{"formula": "N₂O", "sg": "Pnma, orthorhombic", "xc": "GW (G0W0 from r2SCAN)", "calculated energy gap [eV]": 11.12}
{"formula": "MgCdTe2", "sg": "P-4m2", "case": "(100) surface", "xc": "band alignment in G0W0 (on r2SCAN's bands)", "IP (G0W0) [eV]": 6.75, "E_vac − E_CBM (G_0W_0) [eV]": 3.96, "G0W0 valence band offset (hole barrier) from CdTe at the most stable surface [eV]": 0.45, "limiting band-offset barrier for carriers from CdTe (G₀W₀) [eV]": 0.45, "conduction-band discontinuity ΔEC with respect to CdTe (one-shot GW, lowest-energy surface) [eV]": 0.53}
{"formula": "BaGa(BO₃)F₂", "sg": "P6₃/m, hexagonal", "case": "neutral O vacancy (V_O), under oxygen-rich conditions", "xc": "DFT (r2SCAN)", "ΔEf [eV]": 5.42}
{"formula": "beta-TaON", "sg": "P2₁/c, monoclinic", "xc": "G0W0 from r2SCAN, before the exciton", "one-shot GW bandgap before subtracting the exciton binding energy [eV]": 3.04}
{"formula": "lanarkite-type Pb₂MoO₅", "xc": "DD-RSH-CAM with spin-orbit coupling", "calculated difference between the lowest direct and fundamental band gaps (E_dir − Eg) in DD-RSH-CAM [eV]": 0.37}
{"formula": "(1 1 1)-oriented Y₃Tl surface", "sg": "Pm3̄m, cubic", "xc": "DFT (r2SCAN)", "E_vac − EF [eV]": 3.41}
{"formula": "Co₂₃B₆", "sg": "Fm3̄m, cubic", "xc": "DFT (r2SCAN)", "net magnetization [Bohr magnetons per atom]": 1.19}
{"formula": "Li₄TaNb₃O₁₂", "sg": "R3, rhombohedral", "xc": "hybrid DFT (HSE06)", "net magnetization [Bohr magnetons per atom]": 0.00}
{"formula": "Ca₂BiGaO₆", "sg": "P2₁/c, monoclinic", "xc": "DFT (r2SCAN)", "G [GPa]": 75, "tensile modulus [GPa]": 193}
{"formula": "(0 1 1)-oriented weberite-type Na₂MgCrF₇ surface", "xc": "r2SCAN+U", "γ_surf [J/m²]": 0.60}
{"formula": "Hf₂₄CrGe₁₅", "sg": "Imm2, orthorhombic", "xc": "DFT (r2SCAN)", "formation enthalpy [eV atom⁻¹]": -0.69}
{"formula": "1T-HfS₂", "sg": "P3̄m1, trigonal", "xc": "rev-vdW-DF2", "ρ [g cm⁻³]": 6.08, "energy relative to competing phases [meV per atom]": -68, "experiment": "density 6.03 g/cm³"}
{"formula": "TiMoAl₆", "sg": "P4/mmm, tetragonal", "xc": "DFT (r2SCAN)", "B0 [GPa]": 134}
{"formula": "ZnBeGe₂N₄", "sg": "Pc, monoclinic", "xc": "DFT (r2SCAN)", "ρ [g cm⁻³]": 5.59, "energy relative to competing phases [meV per atom]": 23, "E_coh per atom [eV atom⁻¹]": 4.55}
{"formula": "La₅Ir₂", "sg": "C2/c, monoclinic", "xc": "DFT (r2SCAN)", "formation enthalpy [eV atom⁻¹]": -0.61}
{"formula": "CaZnF4", "sg": "I41/a", "xc": "DD-r2SCANH with spin-orbit coupling", "DD-r2SCANH minimum direct gap minus fundamental gap [eV]": 0.00}
{"formula": "GeS2", "sg": "P21/c", "case": "(100) surface", "xc": "HSE06, as a correction to r2SCAN+rVV10", "E_vac − E_VBM (HSE06) [eV]": 7.06, "hybrid-functional (HSE06) electron affinity at the most stable facet [eV]": 3.69}
{"formula": "half-Heusler NbFeSb", "xc": "DFT (r2SCAN)", "G [GPa]": 89, "tensile modulus [GPa]": 229}
{"formula": "CrTi₁₅N₈", "sg": "Imm2, orthorhombic", "xc": "DFT (r2SCAN)", "ρ [g cm⁻³]": 5.02, "energy relative to competing phases [meV per atom]": 56, "E_coh per atom [eV atom⁻¹]": 6.06, "D(EF) [per eV per atom]": 0.46}
{"formula": "(1 0 1̄)-oriented Fe₃In₃Si₂ surface", "sg": "P1̄, triclinic", "xc": "DFT (r2SCAN)", "remark": "perhaps lowered by a distortion", "γ_surf [J/m²]": 0.84}
{"formula": "AuInO₂", "sg": "P6₃/mmc, hexagonal", "xc": "DFT (r2SCAN)", "ρ [g cm⁻³]": 9.68, "energy relative to competing phases [meV per atom]": 26, "E_coh per atom [eV atom⁻¹]": 4.05}
{"formula": "Ca8ZnFe6SnSi16O48", "sg": "C2", "xc": "r2SCAN+U", "volume [Å³ per atom]": 11.5}
{"formula": "Hf₂MoIr", "sg": "Fm3̄m, cubic", "xc": "DFT (r2SCAN)", "remark": "the magnetic order is undecided", "net magnetization [Bohr magnetons per atom]": 0.05}
{"formula": "CuNb3O8", "sg": "P21/c", "case": "neutral O vacancy, O-rich", "xc": "DFT (r2SCAN)", "ΔEf [eV]": 4.76}
{"formula": "ZrOTe", "sg": "P4/nmm, tetragonal", "xc": "DFT (r2SCAN)", "G [GPa]": 28, "tensile modulus [GPa]": 70}
{"formula": "Cu(BF4)F", "sg": "C2/c", "xc": "DFT (r2SCAN)", "Wulff shape elongation": 3.17, "ECS flatness": 1.25, "proportion of the equilibrium particle surface occupied by the dominant facet type [%]": 67, "average surface energy of the equilibrium crystal shape [J/m²]": 0.244, "E_f of a 5 nm nanoparticle [eV atom⁻¹]": -2.503, "sphericity of the equilibrium crystal shape": 0.75}
{"formula": "SrCuGe₃", "sg": "I4mm, tetragonal", "xc": "DFT (r2SCAN)", "ρ [g cm⁻³]": 6.15, "energy relative to competing phases [meV per atom]": 42, "E_coh per atom [eV atom⁻¹]": 3.80, "D(EF) [per eV per atom]": 0.20}
{"formula": "(1 0 0)-oriented MnNi₄Ga₃ surface", "sg": "P4/mmm, tetragonal", "xc": "DFT (r2SCAN)", "γ_surf [J/m²]": 1.42}
{"formula": "Ni₂ScSbO₆", "sg": "R3, rhombohedral", "xc": "r2SCAN+U+rVV10", "calculated energy gap [eV]": 3.46}
{"formula": "HfTiC", "sg": "C2/m", "case": "dilute Ta solute", "xc": "DFT (r2SCAN)", "solution energy of Ta [eV]": 0.16, "Ta dissolution enthalpy under solute-saturated conditions [eV]": 0.16, "Ta-induced volume change per dopant atom [Å^3]": -3.5}
{"formula": "NaMgSb", "sg": "P4/nmm, tetragonal", "xc": "hybrid DFT (HSE06)", "calculated Eg^dir [eV]": 1.72, "calculated E_gap with SO coupling [eV]": 1.37}
{"formula": "Rb₂ZrTe₃O₁₂", "sg": "R3̄m, rhombohedral", "xc": "hybrid DFT (HSE06)", "calculated Eg^dir [eV]": 4.03, "calculated E_gap with SO coupling [eV]": 3.56}